tetragonal BaTiO3 (space group P4mm), point defect Fe_Ti
functional: HSE06
remark: By its imaginary polar vibration the perfect crystal would distort at 0 K, and these numbers are for the undistorted form
luminescence band width at 300 K for capture of a hole by the defect with charge -2: 0.66 eV

tetragonal Sr2MgWO6, point defect Sr_Mg
functional: r2SCAN with HSE06 band edges
PL FWHM (300 K, electron capture, initial charge +1): 0.77 eV

ordered CdTe0.75S0.25 (space group Pmn21), point defect V_Cd, on the 4b lattice site at 0.23, 0.68, 0.0
functional: r2SCAN+rVV10 with HSE06 band edges
remark: further charges may be stable
PL FWHM (300 K, electron capture, initial charge -1): 0.35 eV

MgSeO4 (space group Pnma), point defect V_Mg
functional: r2SCAN with HSE06 band edges
PL FWHM (300 K, electron capture, initial charge -1): 0.82 eV

lithium praseodymium oxide (LiPrO2) (space group P21/c), point defect N_O, crystallographic site 4e, x/a = 0.41, y/b = 0.24, z/c = 0.98
functional: r2SCAN with HSE06 band edges
PL FWHM (300 K, electron capture, initial charge 0): 0.59 eV

6H-ZnS, point defect Cu_Zn, 2b site (1/3, 2/3, 0.83)
functional: HSE06
PL FWHM (300 K, electron capture, initial charge 0): 0.30 eV

ZrSiO4 (space group I41/amd), Cl on O's site
functional: r2SCAN with HSE06 band edges
luminescence band width at 300 K for capture of a hole by the defect with charge -1: 0.89 eV

barium indium phosphide (Ba2In5P5) (space group Pnma), point defect O_P, 4c (0.38, 0.25, 0.51)
functional: r2SCAN+rVV10 with HSE06 band edges
luminescence band width at 300 K for capture of a hole by the defect with charge 0: 0.22 eV

ordered In0.75Al0.25Sb (space group I-42m), point defect V_In, Wyckoff position 2a (0, 0, 0)
functional: r2SCAN+rVV10 with HSE06 band edges
luminescence band width at 300 K for capture of a hole by the defect with charge 0: 0.30 eV

Y2(CO3)3 (space group I213), Cl on O's site, site 12b at 0.48 0 0.25
functional: r2SCAN with HSE06 band edges
remark: further charges may be stable
luminescence band width at 300 K for capture of a hole by the defect with charge 0: 1.11 eV

strontium calcium oxide (SrCa5O6) (space group C2/m), point defect V_Ca, Wyckoff site 4g, x = 0, y = 0.33, z = 0
functional: r2SCAN with HSE06 band edges
PL FWHM (300 K, electron capture, initial charge -1): 0.56 eV

molybdenite (MoS2) (space group P63/mmc), point defect Re_Mo
functional: r2SCAN+rVV10 with HSE06 band edges
luminescence band width at 300 K for capture of a hole by the defect with charge 0: 0.23 eV

half-Heusler TiPtGe, point defect C_Ge
functional: r2SCAN with HSE06 band edges
remark: further charges may be stable
luminescence band width at 300 K for capture of a hole by the defect with charge -4: 0.18 eV

β-SiC, point defect Ni_Si
functional: DD-RSH-CAM
PL FWHM (300 K, electron capture, initial charge 0): 0.33 eV

ordered Sc0.5Al0.5N (space group Pmc21), point defect Fe_Sc
functional: r2SCAN with HSE06 band edges
luminescence band width at 300 K for capture of a hole by the defect with charge -1: 0.51 eV

Al4GeO8 (space group C2/m), point defect Sb_Ge
functional: r2SCAN with HSE06 band edges
luminescence band width at 300 K for capture of a hole by the defect with charge -1: 0.82 eV

orthorhombic perovskite PrInO3, point defect V_O, crystallographic site 8d, x/a = 0.2, y/b = 0.56, z/c = 0.69
functional: r2SCAN with HSE06 band edges
remark: further charges may be stable
luminescence band width at 300 K for capture of a hole by the defect with charge +1: 0.57 eV

HT-clinoenstatite MgSiO3, point defect O_i
functional: r2SCAN with HSE06 band edges
PL FWHM (300 K, electron capture, initial charge -1): 1.01 eV

defect spinel Zn2Ti3O8, point defect F_O, crystallographic site 24e, x/a = 0.11, y/b = 0.14, z/c = 0.39
functional: r2SCAN with HSE06 band edges
remark: further charges may be stable
luminescence band width at 300 K for capture of a hole by the defect with charge 0: 0.61 eV

sodium erbium oxide (NaErO2) (space group C2/c), point defect O_i
functional: r2SCAN with HSE06 band edges
luminescence band width at 300 K for capture of a hole by the defect with charge -1: 0.90 eV

Hf3GeO8 (space group I-42m), point defect Nb_Hf, Wyck. 4d, x/a = 0, y/b = 0.5, z/c = 0.25
functional: r2SCAN with HSE06 band edges
remark: further charges may be stable
luminescence band width at 300 K for capture of a hole by the defect with charge 0: 0.67 eV

YScO2(O2) (space group Cm), Sc vacancy
functional: r2SCAN with HSE06 band edges
remark: further charges may be stable
PL FWHM (300 K, electron capture, initial charge -2): 0.80 eV

PtSi3P2 (space group P1), point defect V_Si, Wyckoff position 1a (0.2, 0.74, 0.84)
functional: r2SCAN with HSE06 band edges
remark: further charges may be stable
PL FWHM (300 K, electron capture, initial charge 0): 0.22 eV

CuInGeSe4 (space group I-4), point defect In_Cu
functional: r2SCAN+rVV10 with HSE06 band edges
remark: further charges may be stable
luminescence band width at 300 K for capture of a hole by the defect with charge 0: 0.36 eV